Calculations on gaseous Ru(C2H4) (name: (ethylene)ruthenium) with ωB97M-V//ωB97X-D3(BJ) yield an energy of the optimised cation relative to the vertically ionised molecule of -0.24 eV. Calculations on gaseous SiF2(NiPr2) (name: (diisopropylamido)difluorosilicon) with ωB97M-V//ωB97X-D3(BJ) yield an energy of the optimised cation relative to the vertically ionised molecule of -1.20 eV and an E(anion//anion) − E(anion//neutral) of -0.90 eV. With ωB97M-V//ωB97X-D3(BJ), we obtain for gaseous HOCl (name: hypochlorous acid) an energy of the optimised cation relative to the vertically ionised molecule of -0.22 eV. With ωB97M-V//ωB97X-D3(BJ), we obtain for gaseous TiCl3I (name: trichloroiodotitanium) an energy of the optimised cation relative to the vertically ionised molecule of -0.38 eV and an E(anion//anion) − E(anion//neutral) of -0.54 eV. With ωB97M-V//ωB97X-D3(BJ), we obtain for gaseous Sc(OH)3 (name: trihydroxoscandium) an energy of the optimised cation relative to the vertically ionised molecule of -0.68 eV. Calculations on gaseous Mo(CO)4(OH2) (name: aquatetracarbonylmolybdenum) with ωB97M-V//ωB97X-D3(BJ) yield an energy of the optimised cation relative to the vertically ionised molecule of -0.40 eV and an E(anion//anion) − E(anion//neutral) of -0.30 eV. With ωB97M-V//ωB97X-D3(BJ), we obtain for gaseous SnMe3F (name: fluorotrimethyltin) an energy of the optimised cation relative to the vertically ionised molecule of -0.97 eV. Calculations on gaseous MoO2Br2 (name: dibromodioxomolybdenum) with ωB97M-V//ωB97X-D3(BJ) yield an energy of the optimised cation relative to the vertically ionised molecule of -0.35 eV and an E(anion//anion) − E(anion//neutral) of -0.58 eV.